DFT results

1. amorphous InGaZnO₄ generated with a cooling rate of 270 K/ps, O atom (bonded to 3 In and 1 Zn; to 4 In and 1 Zn without the defect; 3.03 Å from the defect) at an O vacancy holding one H (charge -1; as H on metal; the missing O was bonded to 1 In and 3 Zn; nearest metals In at 1.6 Å, In at 1.8 Å, Zn at 2.0 Å, Zn at 3.6 Å and In at 3.9 Å): DFT-r2SCAN (remark: such values missed their lab check; a learned potential made the glass; metals trap two of the electrons, and in HSE06 such forms are almost never as stable as charge +1; includes a lasting rearrangement of the glass) ¹⁷O quadrupole coupling constant (C_Q) 3.95 MHz, asymmetry parameter of the nuclear quadrupole interaction 0.78
2. β-Ga₂O₃ (space group C2/m) doped with 3.2×10²¹ cm⁻³ Nb (8.33% substitution on the Ga sublattice), neutral dopants periodically arranged on Cs sites with 6-fold oxygen coordination, undoped lattice constants from r2SCAN, SOC omitted: DFT-r2SCAN (remark: not checked against measurements; dopant states pin the Fermi level, so the carrier count is an estimate) mean energy of the third-lowest majority-spin Nb d level in the conduction band (above the valence band edge) 4.67 eV, bottom of the third-lowest majority-spin Nb d level in the conduction band (above the valence band edge) 4.56 eV, top of the third-lowest majority-spin Nb d level in the conduction band (above the valence band edge) 4.73 eV, filling of the third-lowest majority-spin Nb d level in the conduction band 0.0 %, share on Nb of the third-lowest majority-spin Nb d level in the conduction band 78 %
3. gas-phase DI process e⁻ + SiF₂(NiPr₂) → 2e⁻ + SiF₂⁺ + NiPr₂: B2GP-PLYP-D3(BJ)//ωB97X-D3(BJ) (remark: not checked against measurements) reaction threshold energy from thermochemistry at 0 K 12.70 eV
4. OSG (SiCOH) with two methyl groups per three Si atoms (modeled as Si₂₇C₁₈O₄₅H₅₄), reaction Si-CH3 + NH3 → Si-NH2 + CH4 of one molecule with one Si-CH3 bond, attack on Si bonded to 3 O and 1 C, cleaving one 1.83 Å bond to C that carries 3 H and 1 Si, at 110°, 110° and 112° to that bond, site chosen for low TS energy: r²SCAN on r²SCAN+rVV10 geometries (remark: not checked against measurements; the glass is a bond-switching model) energy of the pre-reaction complex relative to the gas-phase molecule and the bare glass 0.51 eV
5. amorphous Al2O3 with 7.2 OH per nm², MoO2Cl2 adsorbed on a full inhibitor layer of butanoic acid (bound by nPrCOOH + OH* → C4H7O2* + H2O; 4.5 per nm²), 1.11 nm² cell, gas at 10 Pa: transition-state theory on optB88-vdW//r²SCAN+rVV10 (remark: not checked against measurements; one patch of a glass that a learned potential made; the slab has a lower form; with estimated vibrations) log10 of the fractional coverage of physisorbed or chemisorbed intact molecules in equilibrium with the gas at 400 °C, not counting reactions -8.8
6. breakdown of CH₂C(O)CHC(C)O already adsorbed on ruthenium (101̄1) into CH₂C(CH)O* and CCO*: harmonic transition-state theory on optB88-vdW//rev-vdW-DF2 (remark: the same calculation in rev-vdW-DF2 missed its lab check on barriers) log10 k_fwd (s⁻¹) at 200 °C 3.5, log10 k_fwd (s⁻¹) at 300 °C 5.4, log10 k_fwd (s⁻¹) at 400 °C 6.8, log10 of the reverse rate constant in s⁻¹ at 300 °C, per site at unit coverages 3.0
7. wet-etch reaction in which aqueous HF₂⁻ breaks the Si-Si bond of silicon modeled as a SiH₂(OH)-SiH₃ cluster, extra explicit waters: 3, etchant: 1 M, mechanism: associative: ωB97M-V/C-PCM//B3LYP-D4 (remark: this method missed its lab check) G(product complex) − G(separated reactants) at 25 °C -111.5 kJ mol⁻¹
8. hydrogenation of the surface acac ligand to Hacac* by H₂O*, leaving OH*, on Mo(110), Hacac: acetylacetone (enol), acac: acetylacetonate: RPBE//rev-vdW-DF2 (remark: not checked against measurements) reaction energy for separately adsorbed reactants and products 0.09 eV